Simulation summary

At the r2SCAN+rVV10 level, one Cl2 molecule in SiO2 (amorphous, densified) (at the TS, bottleneck of one cell, ring = 10 Si + 10 O, d(bottleneck center–nearest atom) = 2.14 Å in the unperturbed host, guest–host d_min = 2.39 Å for Cl···O) (remark: the glass is a bond-switching model; for the intact gas, which may also react with the glass) shows a molecular Bader charge of -0.03 e, a molecular bond length of 1.974 Å, a max. atomic displ. (host atoms) of 1.19 Å, a host strain energy of 1.53 eV and a residual strain energy E_strain after removing the gas of 0.08 eV.